Q: What does r2SCAN+rVV10 give for In5Te in Cm?
A: The volumetric mass density is 6.88 g/cm^3, the energy above the lowest-energy combination of other phases is 65 meV/atom, the cohesive energy Ec is 2.70 eV/atom and the electronic density of states at the Fermi level N(EF) is 0.40 per eV per atom.

Task: estimate the r2SCAN+rVV10 result for monoclinic Na2C2O4 in P21/c.
Answer: volumetric mass density 2.45 g/cm^3, energy above the lowest-energy combination of other phases 23 meV/atom and cohesive energy Ec 5.31 eV/atom

Task: estimate the r2SCAN result for monoclinic InCrCl6 in C2.
Answer: volumetric mass density 3.04 g/cm^3, energy above the lowest-energy combination of other phases 7 meV/atom and cohesive energy Ec 3.17 eV/atom

Q: What does r2SCAN give for cubic Sc3ZrN3 in I-43m?
A: The volumetric mass density is 4.76 g/cm^3, the energy above the lowest-energy combination of other phases is 51 meV/atom, the cohesive energy Ec is 6.42 eV/atom and the electronic density of states at the Fermi level N(EF) is 0.35 per eV per atom.

Task: estimate the HSE06 result for rhombohedral InAlO2 in R-3m.
Answer: volumetric mass density 6.19 g/cm^3 and energy above the lowest-energy combination of other phases 89 meV/atom

Q: What does r2SCAN give for orthorhombic InO(OH) in Pmn21?
A: The volumetric mass density is 6.12 g/cm^3, the energy above the lowest-energy combination of other phases is -3 meV/atom and the cohesive energy Ec is 4.18 eV/atom.
In experiments on InO(OH) (Pmn21), the density is 6.25 g/cm³ (X-ray density).

Task: estimate the r2SCAN+U result for NiSnF4 in P-1.
Answer: volumetric mass density 5.24 g/cm^3 and energy above the lowest-energy combination of other phases 22 meV/atom

Q: What does r2SCAN give for orthorhombic ThGe2 in Cmcm (spin polarization neglected)?
A: The volumetric mass density is 8.86 g/cm^3, the cohesive energy Ec is 5.21 eV/atom and the electronic density of states at the Fermi level N(EF) is 0.328 per eV per atom.
As measured, ThGe2 (ZrSi2 type, Cmcm) has a density of 8.64 g/cm³ (pycnometry).

Task: estimate the r2SCAN result for orthorhombic La3Co2Sn7 in Cmmm.
Answer: volumetric mass density 7.64 g/cm^3, energy above the lowest-energy combination of other phases 4 meV/atom, cohesive energy Ec 4.22 eV/atom and electronic density of states at the Fermi level N(EF) 0.60 per eV per atom

Task: estimate the r2SCAN result for tetragonal Pt7CdSb2 in I4/mmm.
Answer: volumetric mass density 15.86 g/cm^3, energy above the lowest-energy combination of other phases 13 meV/atom, cohesive energy Ec 4.90 eV/atom and electronic density of states at the Fermi level N(EF) 0.42 per eV per atom

Task: estimate the r2SCAN result for monoclinic Y2ZrO5 in P21/c.
Answer: volumetric mass density 5.40 g/cm^3, energy above the lowest-energy combination of other phases 53 meV/atom and cohesive energy Ec 7.31 eV/atom

Task: estimate the r2SCAN+rVV10 result for orthorhombic Bi2Se2S in Pnma.
Answer: volumetric mass density 7.47 g/cm^3, energy above the lowest-energy combination of other phases 9 meV/atom and cohesive energy Ec 3.15 eV/atom

Q: What does r2SCAN give for monoclinic Er2Si4CN6 in P21/c?
A: The volumetric mass density is 6.03 g/cm^3 and the energy above the lowest-energy combination of other phases is -38 meV/atom.

Q: What does r2SCAN give for orthorhombic MgNi2Sn2 in Pmmn?
A: The volumetric mass density is 7.32 g/cm^3, the energy above the lowest-energy combination of other phases is 6 meV/atom, the cohesive energy Ec is 3.75 eV/atom and the electronic density of states at the Fermi level N(EF) is 0.38 per eV per atom.

Task: estimate the r2SCAN+rVV10 result for beta-YSF.
Answer: volumetric mass density 3.96 g/cm^3, energy above the lowest-energy combination of other phases 66 meV/atom and cohesive energy Ec 6.09 eV/atom
Experimentally, YSF (P63/mmc) has a density of 3.93 g/cm³ (hexagonal β, 293 K, directly measured, not X-ray, direct density measurement).

Q: What does r2SCAN give for Ti6Ir7Ga16 in Fm-3m?
A: The volumetric mass density is 10.24 g/cm^3, the energy above the lowest-energy combination of other phases is 74 meV/atom, the cohesive energy Ec is 4.81 eV/atom and the electronic density of states at the Fermi level N(EF) is 0.41 per eV per atom.

Task: estimate the r2SCAN result for tetragonal Sc2RuCu in P4/mmm.
Answer: volumetric mass density 6.32 g/cm^3, energy above the lowest-energy combination of other phases -15 meV/atom, cohesive energy Ec 5.04 eV/atom and electronic density of states at the Fermi level N(EF) 0.60 per eV per atom

Task: estimate the r2SCAN result for rhombohedral Ti4Ni3 in R-3.
Answer: volumetric mass density 6.31 g/cm^3, energy above the lowest-energy combination of other phases 82 meV/atom, cohesive energy Ec 4.94 eV/atom and electronic density of states at the Fermi level N(EF) 0.79 per eV per atom

Q: What does rev-vdW-DF2 give for orthorhombic GaTeCl in Pnnm?
A: The volumetric mass density is 4.45 g/cm^3 and the energy above the lowest-energy combination of other phases is -47 meV/atom.
In experiments on GaTeCl (phase not stated), the density is 4.17 g/cm³.

Task: estimate the r2SCAN result for Hf4C3 in C2/m.
Answer: volumetric mass density 12.56 g/cm^3, energy above the lowest-energy combination of other phases 128 meV/atom, cohesive energy Ec 7.76 eV/atom and electronic density of states at the Fermi level N(EF) 0.28 per eV per atom

Task: estimate the r2SCAN result for tetragonal Y2Cu2In in P4/mbm.
Answer: volumetric mass density 6.61 g/cm^3, energy above the lowest-energy combination of other phases -24 meV/atom, cohesive energy Ec 4.12 eV/atom and electronic density of states at the Fermi level N(EF) 0.80 per eV per atom

Task: estimate the r2SCAN+U result for tetragonal SrV4O9 in P4/n.
Answer: volumetric mass density 3.89 g/cm^3 and energy above the lowest-energy combination of other phases 17 meV/atom

Task: estimate the r2SCAN+rVV10 result for RhSbS in P213.
Answer: volumetric mass density 7.71 g/cm^3, energy above the lowest-energy combination of other phases -135 meV/atom and cohesive energy Ec 4.59 eV/atom
Measurements on it find a density of 7.79 g/cm³ (pyrite type, 298 K, ordered, X-ray density).

Q: What does optB88-vdW give for PbS2 in P63mc?
A: The volumetric mass density is 6.18 g/cm^3, the energy above the lowest-energy combination of other phases is 379 meV/atom and the electronic density of states at the Fermi level N(EF) is 0.24 per eV per atom.